Task: estimate the r²SCAN + SOC result for ZnMoTeO₆ [P2₁2₁2, no. 18].
Answer: r2SCAN gap with the coupling 3.24 eV

Q: What does r²SCAN + SOC give for CsTlCeF₆ [P312, no. 149]?
A: The r2SCAN gap with the coupling is 2.29 eV.